| Crystal | Space group | Method | Remark | Calculated band gap [eV] | experiment |
|---|---|---|---|---|---|
| Ca3Pd2Ag7 | R-3m | r2SCAN | - | 0.00 | - |
| KNa3RuO5 | C2/m | HSE06 | - | 2.63 | - |
| rubidium cobalt tin chloride RbCo₂SnCl₈ | R-3 | HSE06 | - | 0.81 | - |
| Ba₄B₂ON₄ | Cmce | GW (G₀W₀@r2SCAN) | - | 4.47 | - |
| La₄Sn₃ intermetallic | I-43d | r2SCAN | - | 0.00 | - |
| Nb₂Ru₃Sn intermetallic | Cmmm | HSE06 | - | 0.00 | - |
| vanadium molybdenum oxide V₄Mo₂O₁₃ | P1 | HSE06 | - | 1.31 | - |
| rubidium neodymium telluride RbNdTe₄ | P4/nbm | HSE06 | 4f levels left out | 0.79 | - |
| RhPtBi2 | Pm | r2SCAN | - | 0.00 | - |
| lead manganese bromide Pb₂MnBr₆ | C2/m | r2SCAN+U+rVV10 | - | 3.17 | - |
| GeRuS | Pmn2₁ | HSE06 | - | 1.34 | - |
| Y2IrZn | Fm-3m | r2SCAN | - | 0.00 | - |
| La2GaTe | Cmcm | r2SCAN+rVV10 | - | 0.00 | - |
| TiNb(PO4)3 | R3c | HSE06 | - | 4.55 | - |
| barium strontium indium oxide BaSr₂In₆O₁₂ | P-6 | GW (G₀W₀@r2SCAN) | - | 3.80 | - |
| thallium copper zinc fluoride Tl₃Cu₂ZnF₉ | P-3m1 | HSE06 | - | 2.51 | - |
| Rb3MoO3F3 | R3 | r2SCAN | - | 4.43 | - |
| LiBa2PuO6 | Fm-3m | HSE06 | - | 3.30 | - |
| Cu₃NiO(PO₄)₂ | P2₁/c | r2SCAN+U | - | 1.16 | - |
| barium phosphide Ba₂P₃ | P2₁/c | HSE06 | - | 1.52 | - |
| calcium bismuth oxide Ca₃Bi₂O₇ | Cmc2₁ | HSE06 | - | 0.00 | - |
| Sr₂Au₃ZnSn₄ intermetallic | P-4m2 | r2SCAN | - | 0.00 | - |
| lithium scandium protactinium sulfide LiScPaS₄ | Imma | HSE06 | - | 1.39 | - |
| niobium ditelluride | R-3m | HSE06 | - | 0.00 | NbTe2 (C2/m): band gap = 0 eV (a metal, no gap) |